DFT results

| Compound | System | Functional | Remark | C_Q(²H) [MHz] | Quadrupolar asymmetry parameter η_Q |
|---|---|---|---|---|---|
| Ga-Zn-O in the amorphous phase (Ga:Zn at. ratio 1:5) | H atom (of a hydroxyl; nearest O at 0.968 and 2.20 Å; its O has Zn at 2.01 Å (which has 4 O), Zn at 2.03 Å (4 O), Zn at 2.07 Å (4 O)) at interstitial H (charge +1; as a hydroxyl; nearest metals Zn at 2.3 Å, Zn at 2.5 Å, Zn at 2.5 Å, Zn at 2.6 Å and Zn at 2.7 Å) | HSE06 on r²SCAN geometries | such values missed their lab check, which had only other elements; a learned potential made the glass | 0.294 | 0.02 |
| In-Zn-O in the amorphous phase (In:Zn at. ratio 5:1) | H atom (neighbours In at 1.73 Å (which has 6 O), In at 2.19 Å (5 O); nearest O at 2.33 and 2.50 Å) at an O vacancy with one H 2.8 Å away (charge -1; as H on metal; the missing O was bonded to 3 In; the metals nearest to the vacant site are In at 1.5 Å, In at 1.9 Å, In at 2.3 Å, In at 2.8 Å and In at 3.4 Å) | HSE06 on r²SCAN geometries | such values missed their lab check, which had only other elements; a learned potential made the glass; metals trap two of the electrons, and in HSE06 such forms are almost never as stable as charge +1 | 0.073 | 0.07 |
| amorphous In-Ga oxide (In:Ga = 1:2) | H atom (neighbours Ga at 1.54 Å (which has 3 O), Ga at 2.11 Å (5 O); nearest O at 2.37 and 2.42 Å) at an O vacancy with one H 4.3 Å away (charge +1; as H on metal; the missing O was bonded to 1 In and 2 Ga; the metals nearest to the vacant site are Ga at 1.9 Å, In at 2.0 Å, Ga at 2.3 Å, In at 2.9 Å and Ga at 3.5 Å) | HSE06 on r²SCAN geometries | such values missed their lab check, which had only other elements; a learned potential made the glass | 0.087 | 0.23 |
| a-InGaZnO (In:Ga:Zn = 10:1:1) | H atom (of a hydroxyl; nearest O at 0.974 and 2.27 Å; its O has In at 2.14 Å (which has 6 O), In at 2.20 Å (5 O), In at 2.39 Å (6 O)) at an O vacancy holding two H (charge +2; as one H on metal and a hydroxyl; the missing O was bonded to 2 In and 1 Ga; nearest metals Ga at 1.8 Å, In at 2.0 Å, In at 2.3 Å, In at 3.2 Å and In at 3.5 Å) | r2SCAN | such values missed their lab check, which had only other elements; a learned potential made the glass | 0.271 | 0.04 |
| In-Ga-O in the amorphous phase (In:Ga at. ratio 1:1) | H atom (of a hydroxyl; nearest O at 0.970 and 2.28 Å; its O has In at 2.16 Å (which has 6 O), In at 2.19 Å (6 O), In at 2.40 Å (4 O)) at interstitial H (charge -1; as a hydroxyl; nearest metals In at 2.5 Å, In at 2.5 Å, In at 2.6 Å, In at 2.8 Å and Ga at 3.0 Å) | r2SCAN | such values missed their lab check, which had only other elements; a learned potential made the glass; metals trap two of the electrons, and in HSE06 such forms are almost never as stable as charge +1; includes a lasting rearrangement of the glass | 0.290 | 0.01 |
| a-InGaZnO (In:Ga:Zn = 2:1:3) | H atom (neighbours In at 1.80 Å (which has 4 O), Zn at 2.02 Å (4 O), Zn at 2.21 Å (4 O); nearest O at 2.39 and 2.64 Å) at an O vacancy with one H 3.7 Å away (charge +1; as H on metal; the missing O was bonded to 3 In and 2 Zn; the metals nearest to the vacant site are Zn at 2.2 Å, In at 2.2 Å, In at 2.3 Å, In at 2.5 Å and Zn at 2.5 Å) | HSE06 on r²SCAN geometries | such values missed their lab check, which had only other elements; a learned potential made the glass | 0.056 | 0.28 |
| In-Ga-O in the amorphous phase (In:Ga at. ratio 1:5) | H atom (neighbours In at 1.72 Å (which has 5 O); nearest O at 2.34 and 2.51 Å) at interstitial H (charge -1; as H on metal; nearest metals In at 1.7 Å, Ga at 2.3 Å, Ga at 2.7 Å, Ga at 2.9 Å and Ga at 3.0 Å) | r2SCAN | such values missed their lab check, which had only other elements; a learned potential made the glass; usually not the lowest form at this charge; includes a lasting rearrangement of the glass | 0.069 | 0.08 |
| amorphous In-Ga-Zn oxide (In:Ga:Zn = 1:3:2) | H atom (neighbours Zn at 1.61 Å (which has 3 O), Ga at 1.79 Å (4 O); nearest O at 2.38 and 2.39 Å) at an O vacancy holding two H (charge 0; as two H on metals; the missing O was bonded to 1 Ga and 3 Zn; nearest metals Zn at 1.7 Å, Zn at 2.0 Å, Ga at 2.3 Å, Zn at 2.9 Å and Ga at 3.2 Å) | LAK on r²SCAN geometries | such values missed their lab check, which had only other elements; a learned potential made the glass | 0.058 | 0.48 |
| amorphous In-Zn oxide (In:Zn = 2:1) | H atom (of a hydroxyl; nearest O at 0.977 and 1.74 Å; its O has Zn at 1.98 Å (which has 4 O), In at 2.09 Å (5 O), In at 2.52 Å (6 O)) at interstitial H (charge -1; as a hydroxyl; nearest metals In at 2.4 Å, In at 2.5 Å, In at 2.6 Å, Zn at 2.6 Å and In at 2.9 Å) | HSE06 on r²SCAN geometries | such values missed their lab check, which had only other elements; a learned potential made the glass; the structure isn't a minimum in HSE06; it may ionize in a larger cell; metals trap two of the electrons, and in HSE06 such forms are almost never as stable as charge +1; includes a lasting rearrangement of the glass | 0.250 | 0.06 |
| Ga-Zn-O in the amorphous phase (Ga:Zn at. ratio 1:2) | H atom (neighbours Ga at 1.62 Å (which has 3 O), Zn at 1.84 Å (3 O); nearest O at 2.77 and 2.85 Å) at an O vacancy holding one H (charge +1; as H on metal; the missing O was bonded to 1 Ga and 3 Zn; nearest metals Ga at 1.8 Å, Zn at 2.3 Å, Zn at 2.4 Å, Zn at 2.5 Å and Zn at 3.6 Å) | LAK on r²SCAN geometries | such values missed their lab check, which had only other elements; a learned potential made the glass | 0.092 | 0.03 |
| a-InGaZnO (In:Ga:Zn = 3:1:1) | H atom (neighbours In at 1.91 Å (which has 4 O), In at 2.04 Å (5 O); nearest O at 2.72 and 2.77 Å) at an O vacancy holding one H (charge +1; as H on metal; the missing O was bonded to 4 In; nearest metals In at 2.1 Å, In at 2.2 Å, In at 2.6 Å, In at 2.6 Å and In at 3.7 Å) | r2SCAN | such values missed their lab check, which had only other elements; a learned potential made the glass | 0.046 | 0.25 |
| In-Zn-O in the amorphous phase (In:Zn at. ratio 1:3) | H atom (neighbours Zn at 1.63 Å (which has 3 O), Zn at 1.73 Å (4 O); nearest O at 2.56 and 2.58 Å) at two interstitial H from a split H2 (charge 0; as one H on metal and a hydroxyl; the metals nearest to either H are Zn at 1.6 Å, Zn at 1.7 Å, Zn at 2.5 Å, Zn at 2.5 Å and In at 2.7 Å) | HSE06 on r²SCAN geometries | such values missed their lab check, which had only other elements; a learned potential made the glass; includes a lasting rearrangement of the glass | 0.089 | 0.03 |
| a-InGaZnO (In:Ga:Zn = 2:3:1) | H atom (of a hydroxyl; nearest O at 0.989 and 1.85 Å; its O has Ga at 1.90 Å (which has 4 O), In at 2.24 Å (6 O), In at 2.57 Å (4 O)) at interstitial H (charge -1; as a hydroxyl; nearest metals Ga at 2.4 Å, Ga at 2.8 Å, Zn at 2.8 Å, In at 2.9 Å and In at 3.1 Å) | LAK on r²SCAN geometries | such values missed their lab check, which had only other elements; a learned potential made the glass; it may ionize in a larger cell; metals trap two of the electrons, and in HSE06 such forms are almost never as stable as charge +1; includes a lasting rearrangement of the glass | 0.226 | 0.08 |
| Ga-Zn-O in the amorphous phase (Ga:Zn at. ratio 2:1) | H atom (neighbours Zn at 1.63 Å (which has 3 O), Ga at 1.79 Å (4 O); nearest O at 2.39 and 2.60 Å) at an O vacancy holding one H (charge +1; as H on metal; the missing O was bonded to 2 Ga and 2 Zn; nearest metals Zn at 1.9 Å, Ga at 1.9 Å, Zn at 2.4 Å, Ga at 2.4 Å and Zn at 3.4 Å) | r2SCAN | such values missed their lab check, which had only other elements; a learned potential made the glass | 0.071 | 0.31 |
| amorphous In-Ga-Zn oxide (In:Ga:Zn = 2:1:2) | H atom (of a hydroxyl; nearest O at 0.987 and 1.78 Å; its O has Zn at 1.94 Å (which has 4 O), In at 2.06 Å (5 O)) at interstitial H (charge +1; as a hydroxyl; nearest metals Zn at 2.5 Å, In at 2.7 Å, Zn at 2.7 Å, In at 2.8 Å and In at 3.5 Å) | HSE06 on r²SCAN geometries | such values missed their lab check, which had only other elements; a learned potential made the glass; includes a lasting rearrangement of the glass | 0.225 | 0.09 |
| In-Zn-O in the amorphous phase (In:Zn at. ratio 1:2) | H atom (of a hydroxyl; nearest O at 0.975 and 2.99 Å; its O has Zn at 2.01 Å (which has 4 O), Zn at 2.11 Å (4 O), In at 2.21 Å (6 O)) at interstitial H (charge -1; as a hydroxyl; nearest metals In at 2.4 Å, Zn at 2.5 Å, Zn at 2.5 Å, In at 2.6 Å and Zn at 3.4 Å) | HSE06 on r²SCAN geometries | such values missed their lab check, which had only other elements; a learned potential made the glass; it may ionize in a larger cell; metals trap two of the electrons, and in HSE06 such forms are almost never as stable as charge +1 | 0.276 | 0.02 |
| a-InGaZnO (In:Ga:Zn = 2:1:1) | H atom (neighbours Zn at 1.85 Å (which has 4 O), Ga at 1.87 Å (4 O), In at 1.97 Å (4 O); nearest O at 2.46 and 2.58 Å) at an O vacancy holding two H (charge 0; as two H on metals; the missing O was bonded to 1 In, 2 Ga and 1 Zn; nearest metals Ga at 1.7 Å, Zn at 1.8 Å, In at 2.2 Å, Ga at 3.1 Å and In at 3.7 Å) | HSE06 on r²SCAN geometries | such values missed their lab check, which had only other elements; a learned potential made the glass | -0.033 | 0.66 |
| In-Ga-O in the amorphous phase (In:Ga at. ratio 2:1) | H atom (neighbours In at 1.89 Å (which has 5 O), In at 2.12 Å (5 O), In at 2.44 Å (5 O); nearest O at 2.75 and 2.76 Å) at an O vacancy holding one H (charge +1; as H on metal; the missing O was bonded to 4 In; nearest metals In at 2.0 Å, In at 2.2 Å, In at 2.3 Å, In at 2.6 Å and In at 3.6 Å) | r2SCAN | such values missed their lab check, which had only other elements; a learned potential made the glass | 0.043 | 0.37 |
| amorphous Ga-Zn oxide (Ga:Zn = 1:1) | H atom (neighbours Ga at 1.62 Å (which has 3 O), Ga at 2.10 Å (4 O); nearest O at 2.53 and 2.68 Å) at an O vacancy holding one H (charge +1; as H on metal; the missing O was bonded to 2 Ga and 2 Zn; nearest metals Ga at 1.8 Å, Ga at 2.1 Å, Zn at 2.4 Å, Zn at 2.4 Å and Zn at 3.5 Å) | HSE06 on r²SCAN geometries | such values missed their lab check, which had only other elements; a learned potential made the glass | 0.076 | 0.03 |
| a-InGaZnO (In:Ga:Zn = 5:1:3) | H atom (neighbours Zn at 1.63 Å (which has 3 O), Zn at 1.73 Å (3 O); nearest O at 2.48 and 2.64 Å) at an O vacancy holding one H (charge +1; as H on metal; the missing O was bonded to 2 In and 2 Zn; nearest metals Zn at 1.9 Å, Zn at 2.0 Å, In at 2.2 Å, In at 2.4 Å and Ga at 3.3 Å) | r2SCAN | such values missed their lab check, which had only other elements; a learned potential made the glass | 0.062 | 0.40 |
| amorphous In-Ga-Zn oxide (In:Ga:Zn = 1:1:2) | H atom (neighbours Zn at 1.64 Å (which has 3 O), Zn at 1.78 Å (4 O); nearest O at 2.44 and 2.52 Å) at an O vacancy with one H 2.1 Å away (charge -1; as H on metal; the missing O was bonded to 2 Ga and 1 Zn; the metals nearest to the vacant site are Ga at 1.4 Å, Ga at 1.4 Å, Zn at 2.1 Å, In at 3.1 Å and Zn at 3.1 Å) | LAK on r²SCAN geometries | such values missed their lab check, which had only other elements; a learned potential made the glass; metals trap two of the electrons, and in HSE06 such forms are almost never as stable as charge +1; the sign means little, as η is near 1 | 0.041 | 0.90 |